formula & space group & theory & static εr \\
\hline
Hf3TiO8 & I-42m & r2SCAN & 42.9 \\